Compound	Case	Functional	Remark	Result
gaseous tris(N,N'-diisopropylformamidinato)yttrium (Y(iPr-fmd)3)	Y atom (bonded to 6 N and 3 C), molecule in vacuo	RPBE ΔSCF on r²SCAN+rVV10 geometries	its lab check passed, but lacked some of these elements; its calibration, in a metal, may not carry over; less sure for a transition metal in a compound	core-level Y 3d5/2 binding energy (from the vacuum level, calibrated to one measured line) 162.09 eV
bare bixbyite Y2O3(111)	-	r²SCAN ΔSCF on r²SCAN+rVV10 geometries	its lab check passed, but had no case like this; its calibration, in a metal, may not carry over	core-level Y 3d5/2 binding energy (interior line, about 4 Å deep, from the vacuum level, calibrated to one measured line) 160.76 eV